Simulation summary

compound  symmetry  system  functional  remark  result  experiment
LaPdGa6  P4/mmm  -  DFT (r2SCAN)  doubtful  density of states within about 0.2 eV of the Fermi level 0.275 states/eV per atom  -
AuInSn  Ima2, orthorhombic  -  optPBE-vdW  -  density of states within about 0.2 eV of the Fermi level 0.454 states/eV per atom  -
Nb3V3AlSn  R3, rhombohedral  -  DFT-PBEsol  -  density of states within about 0.2 eV of the Fermi level 1.494 states/eV per atom  -
VRu  Cmmm, orthorhombic  -  WC  -  density of states within about 0.2 eV of the Fermi level 1.516 states/eV per atom; mean Fermi velocity 2.748 10⁵ m/s  -
VCuZn6  P4/mmm, tetragonal  -  r2SCAN+rVV10  -  density of states within about 0.2 eV of the Fermi level 0.377 states/eV per atom  -
V2Nb3N5  P-6m2, hexagonal  lattice parameters set to Ta2Nb3N5 values  mBEEF  -  density of states within about 0.2 eV of the Fermi level 0.130 states/eV per atom  -
ZrPt2Cu  I4/mmm, tetragonal  lattice parameters set to TiPt2Cu values  TM  -  density of states within about 0.2 eV of the Fermi level 0.354 states/eV per atom; mean Fermi velocity 5.954 10⁵ m/s  -
RuZn2Ga  P6_3/mmc, hexagonal  -  DFT (r2SCAN)  -  density of states within about 0.2 eV of the Fermi level 0.425 states/eV per atom  -
LaRuGe  P6_3/mmc, hexagonal  -  DFT (r2SCAN)  -  density of states within about 0.2 eV of the Fermi level 0.681 states/eV per atom; Drude plasma energy (mean over directions) 4.036 eV; Drude plasma energy (in the basal plane) 4.271 eV; Drude plasma energy (along c) 3.521 eV; resistivity times mean free path, ρλ (mean over directions) 15.86 10⁻¹⁶ Ω m²; resistivity times mean free path, ρλ (in the basal plane) 14.99 10⁻¹⁶ Ω m²  -
Nb2GaC MAX phase  P6_3/mmc, hexagonal  +2.4% (10-10) biaxial strain, out-of-plane dimension fixed  GAM  -  density of states within about 0.2 eV of the Fermi level 0.427 states/eV per atom; energy relative to the unstrained cell 20.00 meV/atom; mean in-plane stress, positive in tension 9.236 GPa  -
TiO3  P6_322, hexagonal  lattice parameters set to IrO3 values  PBEsol+SOC  doubtful: the run may have ended in a false, metastable or unconverged electronic or spin state  density of states within about 0.2 eV of the Fermi level 1.584 states/eV per atom; largest spin moment on one atom 0.000 μB  -
ZnGe  P-1, triclinic  lattice parameters set to AlGe values  DFT (LDA)  -  density of states within about 0.2 eV of the Fermi level 0.493 states/eV per atom; mean Fermi velocity 7.036 10⁵ m/s; Drude plasma energy (mean over directions) 6.420 eV; resistivity times mean free path, ρλ (mean over directions) 10.26 10⁻¹⁶ Ω m²  -
BaLa  P-3m1  -  hybrid DFT (HSE06)  -  density of states within about 0.2 eV of the Fermi level 1.272 states/eV per atom; shear modulus (Hill average) 7.18 GPa; Young's modulus (Hill average) 18.55 GPa; elastic constant C11 27.93 GPa; elastic constant C12 12.45 GPa; elastic constant C13 4.95 GPa  -
Zr3TaSi4  Pm  -  DFT (r2SCAN)  -  density of states within about 0.2 eV of the Fermi level 0.385 states/eV per atom  -
VPt3  Pm-3m, cubic  uniaxial strain ∥ [001]: +3%, transverse dimensions constant  r2SCAN+SOC  -  density of states within about 0.2 eV of the Fermi level 0.947 states/eV per atom; largest spin moment on one atom 1.715 μB; largest orbital moment on one atom, in size 0.050 μB  unstrained VPt3 (phase not stated): ordered moment 1 μB (for V, 1.7 K, atomically ordered)
Cu7Ge  Fm-3m, cubic  shear strain of +1.5% between the [110] and [001] directions  DFT-PBEsol  -  density of states within about 0.2 eV of the Fermi level 0.277 states/eV per atom; energy relative to the unstrained cell 0.757 meV/atom; shear stress 1.357 GPa  -
MgHfPtPd  F-43m  -  TM  -  density of states within about 0.2 eV of the Fermi level 0.537 states/eV per atom; mean Fermi velocity 5.973 10⁵ m/s  -
Ag4Al  Immm, orthorhombic  lattice parameters set to Mg4Al values  DFT-PBEsol  -  density of states within about 0.2 eV of the Fermi level 0.324 states/eV per atom  -
Fe5Ni  P4/mmm, tetragonal  -  SCAN+rVV10  not the ground state  density of states within about 0.2 eV of the Fermi level 0.696 states/eV per atom; spin polarisation near the Fermi level -61.01 %; largest spin moment on one atom 2.807 μB  -
Ti3Ag  Pm-3n, cubic  -1% isotropic strain within the (001) plane  hybrid DFT (HSE06)  -  density of states within about 0.2 eV of the Fermi level 0.702 states/eV per atom; energy relative to the unstrained cell 2.079 meV/atom; mean in-plane stress, positive in tension -2.329 GPa  -
TiTaWAg  P4mm, tetragonal  lattice parameters set to TiTaWRu values  AM05  -  density of states within about 0.2 eV of the Fermi level 0.928 states/eV per atom; mean Fermi velocity 3.518 10⁵ m/s  -
Rh5Sb3  Cmmm, orthorhombic  -  hybrid DFT (HSE06)  -  density of states within about 0.2 eV of the Fermi level 0.651 states/eV per atom  -
Nb2W2CN3  P3m1, trigonal  -  optB88-vdW  -  density of states within about 0.2 eV of the Fermi level 0.265 states/eV per atom  -
MoPt  Pmma, orthorhombic  shear strain of +3.6% between the [010] and [001] directions  hybrid DFT (HSE06)  -  density of states within about 0.2 eV of the Fermi level 0.403 states/eV per atom; mean Fermi velocity 5.758 10⁵ m/s; energy relative to the unstrained cell 8.811 meV/atom; shear stress 5.198 GPa  -